Calculated properties

1. Ge2OF4 in #9: DD-r²SCANH calculated largest energy gap near the Fermi level 7.491 eV, calculated electronic gap between occupied and empty levels 7.491 eV
2. SrCsCO3F in #38, La_Sr, 1 in 4: HSE (remark: doubtful: the moment doesn't fit the electron count, so bands are partly filled on this k-mesh) calculated largest energy gap near the Fermi level 6.067 eV, calculated electronic gap between occupied and empty levels 0.000 eV, total magnetization of the cell 0.750 μB, largest local magnetic moment (spin contribution) 0.328 μB
3. HfSr3Ge2O9 in #164, S_O (next to 1 Ge and 1 Hf), 1 in 27: HSE calculated largest energy gap near the Fermi level 3.680 eV, calculated electronic gap between occupied and empty levels 3.680 eV
4. Zn3STe2 in #21, Zn_i^{0}, 24-atom cell: B3PW91 calculated largest energy gap near the Fermi level 1.230 eV, calculated electronic gap between occupied and empty levels 1.230 eV